DFT results

| crystal | symmetry | functional | mean plasma frequency [eV] |
|---|---|---|---|
| Pd3TlPbS2 | R-3m | r2SCAN, from the Fermi surface | 3.14 |
| La3Pt2Si | #63 | r2SCAN, from the Fermi surface | 2.69 |
| HfTaTe6 | #6 | r2SCAN+rVV10, from the Fermi surface | 4.24 |
| Ca2Hg | #62 | r2SCAN, from the Fermi surface | 2.91 |
| Li5Zn2Al5H4 | #166 | r2SCAN+rVV10, from the Fermi surface | 5.69 |
| ScCuGe | #189 | r2SCAN, from the Fermi surface | 1.84 |
| Nd3HfAs5 | #193 | r2SCAN+rVV10, from the Fermi surface | 3.38 |
| RhSe3 | #12 | r2SCAN+D4, from the Fermi surface | 1.61 |
| Li5Pt2 | P4/mbm | r2SCAN+rVV10, from the Fermi surface | 5.42 |
| KLu2Zn3Ge3 | #187 | r2SCAN, from the Fermi surface | 3.09 |
| SrCu2Ga | #166 | r2SCAN+rVV10, from the Fermi surface | 5.81 |
| ThC2 | #15 | r2SCAN+rVV10, from the Fermi surface | 4.86 |
| Pd3HgTl2 | #191 | r2SCAN, from the Fermi surface | 5.53 |
| LiMgIr2 | Fm-3m | PBE, from the Fermi surface | 8.09 |
| Y3RhCu | #146 | r2SCAN, from the Fermi surface | 1.48 |
| KLaRhH6 | #47 | r2SCAN+rVV10, from the Fermi surface | 3.03 |